Calculated properties

CuAg (P4/nmm, no. 129), N(i) center by r2SCAN -> binding energy of one added N atom -1.48 eV, volume that one added N atom takes up 11.2 Å³, change of the cell's net moment with one N atom added 0.00 μB
V4C3 (Cmmm, no. 65), N(i) center by revTPSS -> binding energy of one added N atom 1.94 eV, volume that one added N atom takes up 2.5 Å³, change of the cell's net moment with one N atom added 0.00 μB
Pd4Ge (P-1), interstitial N by PBEsol -> binding energy of one added N atom -1.94 eV, volume that one added N atom takes up 8.9 Å³, change of the cell's net moment with one N atom added 0.00 μB
Zn5Te4Se (P3m1), interstitial N by r²SCAN+rVV10 -> binding energy of one added N atom -3.03 eV, volume that one added N atom takes up 13.9 Å³, change of the cell's net moment with one N atom added 1 μB
CoNiSi4 (P4/mmm), interstitial N by r2SCAN -> binding energy of one added N atom -1.67 eV, volume that one added N atom takes up 10.7 Å³, change of the cell's net moment with one N atom added 0.00 μB
Co4Ni3 (P6_3/m, no. 176), N(i) center by r2SCAN -> binding energy of one added N atom -0.91 eV, volume that one added N atom takes up 8.3 Å³, change of the cell's net moment with one N atom added -0.30 μB
Li5As4 (C2/m), interstitial N by r2SCAN -> binding energy of one added N atom -0.95 eV, volume that one added N atom takes up 1.2 Å³, change of the cell's net moment with one N atom added 0.00 μB
La3Mg5 (Cmmm, no. 65), N(i) center by r2SCAN -> binding energy of one added N atom 2.59 eV, volume that one added N atom takes up -26.4 Å³, change of the cell's net moment with one N atom added 0.00 μB